First-principles data

CoScO3 [Pnma]
functional: r2SCAN
ΔH_f: -2.56 eV/atom

Be2Si5O12 [C2]
functional: r2SCAN
ΔH_f: -2.99 eV/atom

Ba2Zr2Al7 [P-3m1]
functional: r2SCAN
ΔH_f: -0.35 eV/atom

ZrSiAs [P4/nmm]
functional: r2SCAN
ΔH_f: -0.82 eV/atom

perovskite neodymium scandium oxide
functional: r2SCAN
ΔH_f: -3.80 eV/atom

CsZr6B3Te6 [P-31m]
functional: r2SCAN+rVV10
ΔH_f: -0.91 eV/atom

CaPdPb2 [Cmcm]
functional: r2SCAN
ΔH_f: -0.56 eV/atom

Ge2WN4 [P63/mmc]
functional: r2SCAN+rVV10
ΔH_f: -0.41 eV/atom

SrAgAsO4 [Cmcm]
functional: HSE06
ΔH_f: -1.71 eV/atom

Ti2Au2C [P-3m1]
functional: r2SCAN
ΔH_f: -0.64 eV/atom

Ca6Te2O13 [P1]
functional: r2SCAN
ΔH_f: -2.44 eV/atom

BaZr4N6 [P2/c]
functional: r2SCAN
ΔH_f: -1.75 eV/atom